DFT results

Crystal & Case & Method & Remark & G_rel of the reactant complex (RC) at 25 °C, with the infinitely separated reactants set to zero [kJ/mol] & ΔG_TS1 relative to the sum of the isolated reactants (Si–O bond making, T = 25 °C) [kJ/mol] & Relative Gibbs energy of the intermediate adduct (25 °C, separated reactants taken as zero) [kJ/mol] & Gibbs energy of the Si–O cleavage/H-transfer transition state TS2 at 25 °C relative to the reactants at infinite separation [kJ/mol] & Product-complex free energy at 25 °C, referenced to the free reactants [kJ/mol] \\
\hline
reaction Si(OSiH3)3-OSiH3 + HO2⁻ (aq, Si-O cleavage, anion O-O bond kept, SiO2 cluster model) & plus 3 explicit H2O, etchant conc. 1 M, proceeding associatively & ωB97M-V/SMD//B3LYP-D4 & this method missed its lab check & 28.5 & 38.8 & 4.2 & 56.5 & 22.3 \\